In2BPAs2 in I-4m2, no. 119, boron-site iron, substitution level 1/5
functional: GGA-PBE
remark: doubtful: the moment doesn't fit the electron count, so bands are partly filled on this k-mesh
net spin magnetic moment per cell: 3.159 μB
maximum local spin moment: 2.657 μB

RbAu in Pm-3m, Zn substituting for Au, 1 in 16
functional: r²SCAN+D4
remark: doubtful
net spin magnetic moment per cell: 0.250 μB
maximum local spin moment: 0.040 μB

ordered MoSe1.25Te0.75 in P3m1, no. 156, tellurium-site antimony (site 2 of 3), substitution level 1/9
functional: PBE+D3(BJ)
remark: doubtful
net spin magnetic moment per cell: 0.058 μB
maximum local spin moment: 0.007 μB

Cs2SnI6 in Fm-3m, no. 225, neutral missing cesium atom, 36-atom supercell
functional: GGA-PBE
remark: doubtful: the moment doesn't fit the electron count, so bands are partly filled on this k-mesh
net spin magnetic moment per cell: 0.896 μB
maximum local spin moment: 0.026 μB

NiO in R-3m, no. 166, neutral hydrogen at an interstitial site, 28-atom supercell
functional: GGA-PBE
remark: doubtful: the moment doesn't fit the electron count, so bands are partly filled on this k-mesh
net spin magnetic moment per cell: 0.558 μB
maximum local spin moment: 1.333 μB

MgHfSi2O7 in C2, no. 5, magnesium-site gold, substitution level 1/4
functional: r²SCAN
net spin magnetic moment per cell: 1 μB
maximum local spin moment: 0.527 μB

ordered Ga0.25Al0.75N in P-43m, no. 215, nitrogen-site selenium, substitution level 1/16
functional: GGA-PBEsol
remark: doubtful
net spin magnetic moment per cell: 0.124 μB
maximum local spin moment: 0.007 μB

Na2La2Si3O10 in I4/mmm, no. 139, oxygen-site fluorine (site 2 of 4), 5% F doping
functional: GGA-PBEsol
remark: doubtful
net spin magnetic moment per cell: 0.250 μB
maximum local spin moment: 0.019 μB